First-principles data

We ran GFN1-xTB (tight binding) on Ga4Al3As6Bi (I-4m2) and found that its volume per atom is 25 A^3/atom.
We ran DFT (PBEsol) on ZrHfO4 (P-4m2) and found that its crystallographic density Dx is 8.440 g/cm3, its mean NN distance is 2.067 Å, its unit cell dimension a is 3.569 Å, its cell length c is 5.154 Å and its mean distance between the hafnium site and the 4 closest atoms is 2.061 Å.